Calculated properties

## amorphous InGaZnO₄ with a low mass density of 5.53 g cm⁻³, In atom (neighbours O at 2.10, 2.11, 2.12, 2.14 and 2.23 Å; nearest metal Ga at 2.94 Å; 2.54 Å from the defect) at an O vacancy (charge +1; the missing O was bonded to 2 In, 1 Ga and 1 Zn; nearest metals Ga at 1.7 Å, Zn at 2.0 Å, In at 2.5 Å, In at 2.9 Å and Ga at 3.2 Å)
LAK on r2SCAN geometries results
remark: a learned potential made the glass; this form is never the stable one in HSE06
s-channel spin population in the atom's projector augmented-wave sphere: 0.002 electrons
n_p↑ − n_p↓ within the atomic PAW sphere: 0.001 electrons
on-site d spin population (PAW sphere): 0.004 electrons